r²SCAN gives Ti6Rh7Ga16 [Fm-3m] a reflectance (λ = 450 nm) of 45 %, a reflectance (λ = 550 nm) of 58 %, a reflectance (λ = 633 nm) of 61 % and a reflectance (λ = 650 nm) of 61 %.
r²SCAN+rVV10 gives GeSe5Y5 [C2/m] a reflectance (λ = 450 nm) of 24 %, a reflectance (λ = 550 nm) of 23 %, a reflectance (λ = 633 nm) of 28 % and a reflectance (λ = 650 nm) of 28 %.
r²SCAN predicts that Au2Sr2Y [P4/mbm] has a reflectance (λ = 450 nm) of 63 %, a reflectance (λ = 550 nm) of 60 %, a reflectance (λ = 633 nm) of 65 % and a reflectance (λ = 650 nm) of 67 %.
r²SCAN predicts that AgBaIn2 [R-3m] has a reflectance (λ = 450 nm) of 42 %, a reflectance (λ = 550 nm) of 40 %, a reflectance (λ = 633 nm) of 45 % and a reflectance (λ = 650 nm) of 46 %.
r²SCAN gives Ge2Rh4Zn [P4/mmm] a reflectance (λ = 450 nm) of 46 %, a reflectance (λ = 550 nm) of 47 %, a reflectance (λ = 633 nm) of 50 % and a reflectance (λ = 650 nm) of 51 %.
r²SCAN gives Al4AuLa2Zn3 [P-4m2] a reflectance (λ = 450 nm) of 54 %, a reflectance (λ = 550 nm) of 57 %, a reflectance (λ = 633 nm) of 58 % and a reflectance (λ = 650 nm) of 57 %.
r²SCAN predicts that CaGa4MgPt2 [Amm2] has a reflectance (λ = 450 nm) of 51 %, a reflectance (λ = 550 nm) of 59 %, a reflectance (λ = 633 nm) of 60 % and a reflectance (λ = 650 nm) of 60 %.
r²SCAN predicts that TaV2Ru [F-43m] has a reflectance (λ = 450 nm) of 58 %, a reflectance (λ = 550 nm) of 61 %, a reflectance (λ = 633 nm) of 67 % and a reflectance (λ = 650 nm) of 67 %.
r²SCAN gives HfN6Nb3Sc2 [C2/m] a reflectance (λ = 450 nm) of 59 %, a reflectance (λ = 550 nm) of 70 %, a reflectance (λ = 633 nm) of 70 % and a reflectance (λ = 650 nm) of 70 %.
r²SCAN gives Ge2LaRuSc [I-4m2] a reflectance (λ = 450 nm) of 45 %, a reflectance (λ = 550 nm) of 51 %, a reflectance (λ = 633 nm) of 50 % and a reflectance (λ = 650 nm) of 51 %.
r²SCAN predicts that YSc2HfAs4 [P2/m] has a reflectance (λ = 450 nm) of 41 %, a reflectance (λ = 550 nm) of 40 %, a reflectance (λ = 633 nm) of 37 % and a reflectance (λ = 650 nm) of 36 %.
r²SCAN predicts that Cu5Zn4 [I4/mmm] has a reflectance (λ = 450 nm) of 55 %, a reflectance (λ = 550 nm) of 57 %, a reflectance (λ = 633 nm) of 89 % and a reflectance (λ = 650 nm) of 91 %.
r²SCAN predicts that BaLaIn6 [Pmm2] has a reflectance (λ = 450 nm) of 60 %, a reflectance (λ = 550 nm) of 62 %, a reflectance (λ = 633 nm) of 62 % and a reflectance (λ = 650 nm) of 62 %.
r²SCAN+rVV10 predicts that SiTe5Y5 [C2/m] has a reflectance (λ = 450 nm) of 33 %, a reflectance (λ = 550 nm) of 29 %, a reflectance (λ = 633 nm) of 28 % and a reflectance (λ = 650 nm) of 28 %.
r²SCAN predicts that BiO6P2 [Cmcm] has a reflectance (λ = 450 nm) of 10 %, a reflectance (λ = 550 nm) of 8 %, a reflectance (λ = 633 nm) of 7 % and a reflectance (λ = 650 nm) of 7 %.
r²SCAN predicts that NiPtV [Pmmm] has a reflectance (λ = 450 nm) of 67 %, a reflectance (λ = 550 nm) of 65 %, a reflectance (λ = 633 nm) of 64 % and a reflectance (λ = 650 nm) of 63 %.
r²SCAN gives Ni2Rh2Si4Y3 [Immm] a reflectance (λ = 450 nm) of 40 %, a reflectance (λ = 550 nm) of 47 %, a reflectance (λ = 633 nm) of 50 % and a reflectance (λ = 650 nm) of 51 %.
r²SCAN predicts that Sr6PdZn5 [Cmmm] has a reflectance (λ = 450 nm) of 51 %, a reflectance (λ = 550 nm) of 49 %, a reflectance (λ = 633 nm) of 51 % and a reflectance (λ = 650 nm) of 54 %.
r²SCAN+rVV10 gives BaIrLa [R-3m] a reflectance (λ = 450 nm) of 38 %, a reflectance (λ = 550 nm) of 35 %, a reflectance (λ = 633 nm) of 34 % and a reflectance (λ = 650 nm) of 35 %.
r²SCAN gives Al2Pt9Y [P4/mmm] a reflectance (λ = 450 nm) of 64 %, a reflectance (λ = 550 nm) of 59 %, a reflectance (λ = 633 nm) of 56 % and a reflectance (λ = 650 nm) of 54 %.
r²SCAN gives B3WY [P21/m] a reflectance (λ = 450 nm) of 46 %, a reflectance (λ = 550 nm) of 47 %, a reflectance (λ = 633 nm) of 49 % and a reflectance (λ = 650 nm) of 50 %.
r²SCAN gives AgBa2BiO6 [Fm-3m] a reflectance (λ = 450 nm) of 37 %, a reflectance (λ = 550 nm) of 34 %, a reflectance (λ = 633 nm) of 37 % and a reflectance (λ = 650 nm) of 38 %.
r²SCAN predicts that AlB2Ir5Y2 [P4/mbm] has a reflectance (λ = 450 nm) of 49 %, a reflectance (λ = 550 nm) of 49 %, a reflectance (λ = 633 nm) of 50 % and a reflectance (λ = 650 nm) of 49 %.
r²SCAN gives AuCo3Sc4 [P4/mmm] a reflectance (λ = 450 nm) of 48 %, a reflectance (λ = 550 nm) of 42 %, a reflectance (λ = 633 nm) of 42 % and a reflectance (λ = 650 nm) of 42 %.